Crystal	Space group	Case	Method	Remark	Result
tetragonal HfTiNi$_{2}$Cu$_{2}$In$_{2}$	#115	Tl$_\text{In}$ defect (site 1 of 2), 1 in 8	DFT-LDA	-	density of states within about 0.4 eV of the Fermi level 0.485 states/eV per atom
Au3Ag7In2	P2/m	Sn substituting for In, 1 in 4	DFT (r2SCAN)	-	density of states within about 0.4 eV of the Fermi level 0.302 states/eV per atom
tetragonal Mg$_{5}$RhAg intermetallic	#123	Vac$_\text{Mg}^{0}$ defect (11-fold site), 28-atom cell	DFT (PBEsol)	-	density of states within about 0.4 eV of the Fermi level 0.401 states/eV per atom
hexagonal Sc$_{4}$InGeC$_{2}$	#187	Ge$_\text{C}^{0}$ defect, 32-atom cell	r2SCAN+SOC	-	density of states within about 0.4 eV of the Fermi level 0.421 states/eV per atom
rhombohedral Zr$_{3}$N$_{2}$ (zirconium nitride)	#167	B$_\text{i}^{0}$ defect, 30-atom cell	DFT (PBEsol)	-	density of states within about 0.4 eV of the Fermi level 0.428 states/eV per atom
monoclinic Mg$_{4}$Ag$_{2}$Au$_{4}$InHg	#10	-	DFT (r2SCAN)	-	density of states within about 0.4 eV of the Fermi level 0.244 states/eV per atom; energy of mixing from Mg4Ag6InHg and Mg4Au6InHg in the P2/m structure -41.21 meV/atom
trigonal CuCdZn$_{2}$O$_{4}$ (copper cadmium zinc oxide)	#156	-	DFT (PBEsol)	-	density of states within about 0.4 eV of the Fermi level 0.477 states/eV per atom; spin polarisation near the Fermi level -15.07 %; largest spin moment on one atom 0.190 μB
Sr2Ag	C2/m	K substituting for Sr (3-fold site), 1 in 24	BEEF-vdW	-	density of states within about 0.4 eV of the Fermi level 0.829 states/eV per atom
tetragonal ScIrCoB$_{2}$ (scandium iridium cobalt boride)	#119	Vac$_\text{B}^{0}$ defect, 25-atom cell	DFT (PBEsol)	-	density of states within about 0.4 eV of the Fermi level 0.591 states/eV per atom
rhombohedral Ba$_{3}$MgY$_{3}$Se$_{8}$ (barium magnesium yttrium selenide)	#166	-	hybrid DFT (HSE06)	-	density of states within about 0.4 eV of the Fermi level 0.203 states/eV per atom
Sr2Au3Al6	P31m	-	DFT (PBEsol)	-	density of states within about 0.4 eV of the Fermi level 0.422 states/eV per atom
Ba3YHf2O9	P-3m1	K substituting for Ba (site 1 of 2), 16.7% K	hybrid DFT (HSE06)	doubtful: a missing or small moment may come from starting with too little spin, or none	density of states within about 0.4 eV of the Fermi level 0.552 states/eV per atom